{"formula": "interstitial Cl in amorphous In-Ga-Zn oxide (In:Ga:Zn = 1:2:1)", "case": "at a site where it rests at charge -1 as a chloride ion, with Cl bonded to Zn at 2.31 Å, In at 2.96 Å, In at 2.99 Å, Fermi level at the conduction band minimum, against ½Cl2", "xc": "HSE06 (relaxed in HSE06)", "remark": "a learned potential made the glass; not checked against measurements; one site in one model", "formation energy (charge -1) [eV]": -1.71}
{"formula": "OCCHCO on Ru(101̄1)", "xc": "RPBE//rev-vdW-DF2", "remark": "the same calculation in rev-vdW-DF2 missed its lab check", "formation energy (against H2O(g), CH4(g) and H2(g)) [eV]": 4.39}
{"formula": "CH₃N(CH)CH₂CN(CH)CH₃ on Co(0001)", "xc": "optB88-vdW//rev-vdW-DF2", "remark": "the same calculation in rev-vdW-DF2 missed its lab check", "formation energy (against CH4(g), NH3(g) and H2(g)) [eV]": 6.77}
{"formula": "cyclo[CH2CHCHCHCHCH] adsorbed on Mo/Si-terminated tetragonal MoSi2(110)", "xc": "optB88-vdW//rev-vdW-DF2", "remark": "the same calculation in rev-vdW-DF2 missed its lab check", "formation energy (against CH4(g) and H2(g)) [eV]": 5.24}
{"formula": "N(CH3)2 adsorbed on Si-terminated ZrSi2(021) (axes c < a < b)", "xc": "optB88-vdW//rev-vdW-DF2", "remark": "the same calculation in rev-vdW-DF2 missed its lab check", "formation energy (against CH4(g), NH3(g) and H2(g)) [eV]": 0.42}
{"formula": "CH₃CH₂CH₂C on Rh(211)", "xc": "RPBE//rev-vdW-DF2", "remark": "the same calculation in rev-vdW-DF2 missed its lab check", "formation energy (against CH4(g) and H2(g)) [eV]": 3.58}
{"formula": "TiHBr3 adsorbed on Al-terminated γ-TiAl(110)", "xc": "RPBE//rev-vdW-DF2", "remark": "the same calculation in rev-vdW-DF2 missed its lab check", "formation energy (against Ti(s), HBr(g) and H2(g)) [eV]": -5.05}
{"formula": "one H substituting for O in amorphous In-Ga-Zn oxide (In:Ga:Zn = 10:1:1)", "case": "site-averaged, EF at the CBM, relative to ½O₂ and ½H₂", "xc": "r²SCAN", "remark": "a learned potential made the glass; not checked against measurements", "formation energy (charge +1) [eV]": 2.75}
{"formula": "CN adsorbed on Mo(321)", "xc": "optB88-vdW//rev-vdW-DF2", "remark": "the same calculation in rev-vdW-DF2 missed its lab check", "formation energy (against CH4(g), NH3(g) and H2(g)) [eV]": 0.37}
{"formula": "Ru(PF3) adsorbed on Ru/Si-terminated CsCl-type RuSi(110)", "xc": "r²SCAN+rVV10//rev-vdW-DF2", "remark": "the same calculation in rev-vdW-DF2 missed its lab check", "formation energy (against Ru(s), HF(g), PH3(g) and H2(g)) [eV]": -1.57}
{"formula": "single N-for-O substitution in an amorphous InGaZnO₄ model obtained by cooling at 270 K ps⁻¹", "case": "threefold O site in the pristine host with Zn at 1.93 Å and In at 2.06 and 2.13 Å, EF = EC, ½N₂ and ½O₂ as references", "xc": "HSE", "remark": "a learned potential made the glass; not checked against measurements, and a related check on crystals missed; a single hole may be bound too weakly; one site in one model", "formation energy (charge 0) [eV]": 4.64}
{"formula": "Sc(C₂H₅)I₂ adsorbate on the Al/Sc-terminated Al₃Sc(111) facet", "xc": "rev-vdW-DF2", "remark": "this method missed its lab check", "formation energy (against Sc(s), CH4(g), HI(g) and H2(g)) [eV]": -4.29}
{"formula": "CH2CHC adsorbed on Co/Si-terminated CoSi(100) precovered with 15.4 Si per nm²", "case": "1.17 nm² cell", "xc": "RPBE//rev-vdW-DF2", "remark": "the same calculation in rev-vdW-DF2 missed its lab check on clean surfaces", "formation energy (against CH4(g) and H2(g)) [eV]": 3.75, "change in adsorption energy from the clean surface (positive if weaker) [eV]": -0.56}
{"formula": "adsorbed Ir(cyclo-CH₂CHCHCHCHCH) on the (111) facet of iridium", "xc": "rev-vdW-DF2", "remark": "this method missed its lab check", "formation energy (against Ir(s), CH4(g) and H2(g)) [eV]": 5.77}
{"formula": "a-In-Ga-Zn-O (In:Ga:Zn = 1:1:4) containing an Cl_i defect", "case": "at a site where it rests at charge -1 as a chloride ion, with Cl bonded to Zn at 2.50 Å, Zn at 2.83 Å, In at 2.84 Å, Fermi level at the conduction band minimum, against ½Cl2", "xc": "HSE06 (relaxed in HSE06)", "remark": "a learned potential made the glass; not checked against measurements; one site in one model", "formation energy (charge -1) [eV]": -1.11}
{"formula": "N_O in amorphous In-Ga oxide (In:Ga = 1:1)", "case": "site: O, original coordination: 2 Ga (1.90, 1.92 Å) + 1 In (2.24 Å), Fermi level: CBM, reference states: ½N₂ and ½O₂", "xc": "HSE", "remark": "a learned potential made the glass; not checked against measurements, and a related check on crystals missed; one site in one model; may include the glass's own relaxation", "formation energy (charge -1) [eV]": 3.41}
{"formula": "a-In-Ga-Zn-O (In:Ga:Zn = 1:3:2) containing an F_i defect", "case": "site where it relaxes to a fluoride ion in the -1 charge state, F coordinated to In (2.24 Å) and Ga (2.26 Å), Fermi level at the CBM, relative to ½F₂", "xc": "r²SCAN", "remark": "a learned potential made the glass; not checked against measurements; one site in one model", "formation energy (charge -1) [eV]": -3.49}
{"formula": "B2 adsorbed at the (011) face of IrSi with Si termination (axis convention b < a < c)", "xc": "optB88-vdW//rev-vdW-DF2", "remark": "the same calculation in rev-vdW-DF2 missed its lab check", "formation energy (against BH3(g) and H2(g)) [eV]": -0.92}
{"formula": "CH adsorbed on Si-terminated CoSi2(111) precovered with 8.1 O per nm²", "case": "1.12 nm² cell", "xc": "RPBE//rev-vdW-DF2", "remark": "the same calculation in rev-vdW-DF2 missed its lab check on clean surfaces; the surface itself rearranges; the layer rearranges into a lower form than its reference; an adsorbed state may be short-lived; the layer has a lower arrangement that the search missed; the search may have missed a lower arrangement of the layer; may include a further rebuilding of the surface", "formation energy (against CH4(g) and H2(g)) [eV]": 1.71, "change in adsorption energy from the clean surface (positive if weaker) [eV]": -0.59}
{"formula": "CCHCHCHCC bound to the Si-terminated (210) face of TiSi (unit cell with b < c < a)", "xc": "r²SCAN+rVV10//rev-vdW-DF2", "remark": "the same calculation in rev-vdW-DF2 missed its lab check", "formation energy (against CH4(g) and H2(g)) [eV]": 8.40}
{"formula": "a-In-Ga-Zn-O (In:Ga:Zn = 1:4:1) containing an O_i defect", "case": "at a site where it rests at charge 0 as a peroxide ion, with O bonded to Ga at 1.85 Å, and O bonded to Ga at 1.87 Å, Ga at 2.26 Å, Fermi level at the conduction band minimum, against ½O2", "xc": "DD-PBE0", "remark": "a learned potential made the glass; not checked against measurements, and a related check on crystals missed; one site in one model", "formation energy (charge 0) [eV]": 1.02}
{"formula": "BH on Cu(111)", "xc": "optB88-vdW//rev-vdW-DF2", "remark": "the same calculation in rev-vdW-DF2 missed its lab check", "formation energy (against BH3(g) and H2(g)) [eV]": -0.20}
{"formula": "Cl_O in amorphous In-Ga-Zn-O (In:Ga:Zn = 2:1:1)", "case": "O site originally coordinated by two Ga (1.86, 1.88 Å), Zn (2.10 Å) and In (2.14 Å), EF at the CBM, referenced to ½Cl₂ and ½O₂", "xc": "HSE06 (relaxed in HSE06)", "remark": "a learned potential made the glass; not checked against measurements; one site in one model", "formation energy (charge +1) [eV]": 2.75}
{"formula": "N_O in amorphous In-Ga-Zn-O (In:Ga:Zn = 4:2:3)", "case": "threefold O site in the pristine host with Zn at 1.90 Å and In at 2.05 and 2.19 Å, EF = EC, ½N₂ and ½O₂ as references", "xc": "HSE", "remark": "a learned potential made the glass; not checked against measurements, and a related check on crystals missed; a single hole may be bound too weakly; one site in one model; may include the glass's own relaxation", "formation energy (charge 0) [eV]": 4.57}
{"formula": "Ti(HN(CH3)2)(N(CH3)2)CpN adsorbed on N/Ti-terminated TiN(100)", "xc": "rev-vdW-DF2", "remark": "this method missed its lab check; some starts fell apart, so it may be short-lived", "formation energy (against Ti(s), CH4(g), NH3(g) and H2(g)) [eV]": 6.56}
{"formula": "a-Ga₂O₃ with interstitial Cl", "case": "at a site where it rests at charge -1 as a chloride ion, with Cl bonded to Ga at 2.30 Å, Fermi level at the conduction band minimum, against ½Cl2", "xc": "HISS", "remark": "a learned potential made the glass; not checked against measurements; one site in one model", "formation energy (charge -1) [eV]": -1.60}
{"formula": "N_O in amorphous In-Ga oxide (In:Ga = 1:5)", "case": "site: O, original coordination: 2 Ga (1.87, 1.94 Å) + 1 In (2.16 Å), Fermi level: CBM, reference states: ½N₂ and ½O₂", "xc": "HSE", "remark": "a learned potential made the glass; not checked against measurements, and a related check on crystals missed; a single hole may be bound too weakly; one site in one model", "formation energy (charge 0) [eV]": 4.53}
{"formula": "interstitial O in amorphous In-Ga oxide (In:Ga = 2:1)", "case": "at a site where it rests at charge 0 as a peroxide ion, with O bonded to Ga at 2.03 Å, In at 2.17 Å, In at 2.58 Å, and O bonded to Ga at 2.13 Å, In at 2.23 Å, Fermi level at the conduction band minimum, against ½O2", "xc": "HISS", "remark": "a learned potential made the glass; not checked against measurements, and a related check on crystals missed; one site in one model", "formation energy (charge 0) [eV]": 0.47, "formation energy (charge -2) [eV]": -1.15}
{"formula": "an O vacancy near the interface of Al2O3 on 4H-SiC(0001)", "case": "2.2 Å into the amorphous Al2O3 from interface 2, the C face, (000-1), of 4H-SiC against Al2O3, at a site bonded to 3 Al, Fermi level at the VBM of 4H-SiC, against O2 molecules", "xc": "HSE", "remark": "one site in one model; includes a wider rearrangement of the stack; not converged with the cell's size; a lower structure may be missing; not checked against measurements", "formation energy (charge +2) [eV]": 2.50}
{"formula": "atomic Cu adsorbed on Al-terminated θ-CuAl2(001) precovered with 5.5 Cl per nm²", "case": "supercell area of 1.46 nm²", "xc": "optB88-vdW//rev-vdW-DF2", "remark": "the same calculation in rev-vdW-DF2 missed its lab check on clean surfaces; the surface itself rearranges; an adsorbed atom has sunk below the surface", "formation energy (against Cu(s)) [eV]": -0.11, "change in adsorption energy from the clean surface (positive if weaker) [eV]": -0.48}
{"formula": "SiHBr* on TiSi₂(131) (C54 phase, Si/Ti termination, cell with a < b < c)", "xc": "RPBE//rev-vdW-DF2", "remark": "the same calculation in rev-vdW-DF2 missed its lab check; some starts fell apart, so it may be short-lived", "formation energy (against SiH4(g), HBr(g) and H2(g)) [eV]": -1.75}
{"formula": "RuHCl₃ adsorbed on the Al-terminated RuAl(100) surface", "xc": "r²SCAN+rVV10//rev-vdW-DF2", "remark": "the same calculation in rev-vdW-DF2 missed its lab check", "formation energy (against Ru(s), HCl(g) and H2(g)) [eV]": -4.46}